Computed values

At the HSE06 level, Ca6TiO8 in Fm-3m shows an electronic permittivity of 3.35, a refractive index of 1.83, a birefringence of 0.000, a reflectance below the gap of 0.086 and an electronic polarisability of 21.9 Å³ per formula unit.
According to HSE06, Ga3O3(AsO4) in R3m has an electronic permittivity of 3.30, a refractive index of 1.82, a birefringence of 0.006, a reflectance below the gap of 0.084 and an electronic polarisability of 13.2 Å³ per formula unit.
At the r2SCAN level, double perovskite Ba2MgUO6 (remark: has imaginary modes) shows an electronic permittivity of 4.07, an ionic permittivity of 14.3, a refractive index of 2.02, a birefringence of 0.000, a reflectance below the gap of 0.114 and an electronic polarisability of 17.8 Å³ per formula unit.
According to HSE06, BaAg2SiTe2Se2 in C2 has an electronic permittivity of 7.14, a refractive index of 2.67, a birefringence of 0.240, a reflectance below the gap of 0.207 and an electronic polarisability of 36.5 Å³ per formula unit.
According to r2SCAN, In2O3 in Pnma (remark: has imaginary modes) has an electronic permittivity of 5.47, a refractive index of 2.34, a birefringence of 0.043, a reflectance below the gap of 0.161, an electronic polarisability of 8.47 Å³ per formula unit and a highest polar longitudinal frequency of 649 cm-1. Experimentally, In2O3 (Ia-3) has an electronic permittivity of 3.95. Experimentally, In2O3 (cubic, Ia-3) has a refractive index of 2.093 (at 589 nm).
At the r2SCAN+U level, SrNiTeO6 in P312 shows an electronic permittivity of 4.69, an ionic permittivity of 5.21, a refractive index of 2.17, a birefringence of 0.520, a reflectance below the gap of 0.136 and an electronic polarisability of 15.6 Å³ per formula unit.
According to r2SCAN and r2SCAN+rVV10, InAlS3 in Cmc21 has an electronic permittivity of 5.45, an ionic permittivity of 4.29, a refractive index of 2.34, a birefringence of 0.232, a reflectance below the gap of 0.160 and an electronic polarisability of 15.9 Å³ per formula unit.
According to r2SCAN and HSE06, glaserite-type Rb3NaRu2O8 has an electronic permittivity of 2.85, a refractive index of 1.69, a birefringence of 0.032, a reflectance below the gap of 0.065, an electronic polarisability of 22.8 Å³ per formula unit and a highest polar longitudinal frequency of 890 cm-1.
According to r2SCAN and HSE06, LaPdF6 in P-1 has an electronic permittivity of 2.92, an ionic permittivity of 7.33, a refractive index of 1.71, a birefringence of 0.170, a reflectance below the gap of 0.068 and an electronic polarisability of 10.1 Å³ per formula unit.
At the HSE06 level, BaSr2Sb2 in P-3m1 shows an electronic permittivity of 6.87, a refractive index of 2.62, a birefringence of 0.070, a reflectance below the gap of 0.200 and an electronic polarisability of 33.2 Å³ per formula unit.
According to r2SCAN, kukharenkoite-(La) (Ba2La(CO3)3F) has an electronic permittivity of 2.93, an ionic permittivity of 6.61, a refractive index of 1.71, a birefringence of 0.155, a reflectance below the gap of 0.069 and an electronic polarisability of 20.4 Å³ per formula unit.
At the r2SCAN+U+rVV10 and HSE06 level, C16H6O10V2 in I4122 (remark: has imaginary modes) shows an electronic permittivity of 2.47, a refractive index of 1.57, a birefringence of 0.362, a reflectance below the gap of 0.049, an electronic polarisability of 52.5 Å³ per formula unit and a highest polar longitudinal frequency of 3206 cm-1.